{"formula": "(101)-oriented alpha-cristobalite SiO2 with 4.9 Q3 Si-OH surface sites per nm²", "case": "band of the O-H stretch of hydrogen-bonded OH bonded to Si (the higher in wavenumber of 2 such; one mode per cell) at the reacting site after the step O-SiMe3* + SiH(NMe2)3 → O-SiH(NMe2)2* + SiMe3(NMe2) (earlier: SiMe3(NMe2) binds at O-H and loses NMe2 as HNMe2), supercell cross-section 1.6 nm²", "xc": "rev-vdW-DF2", "remark": "such values missed their lab check in r2SCAN+rVV10; the product may have lower forms", "band position (harmonic approximation) [cm⁻¹]": 3363}